DFT results

Task: estimate the r2SCAN+rVV10 result for Ru5FeTi3Si3 [#44].
Answer: average volume per atom 12.9 A^3/atom

Task: estimate the SevenNet-0 (machine-learned potential) result for VIr3In2 [P4/mmm].
Answer: average volume per atom 16.4 A^3/atom